Simulation summary

ωB97M-V//ωB97X-D3(BJ) gives the gas-phase dissociative electron attachment e⁻ + Ta(O)Me3 → TaMe3⁻ + O (remark: not checked against measurements; a ground state's spin is unsure) a thermochemical threshold energy at 0 K of 8.32 eV.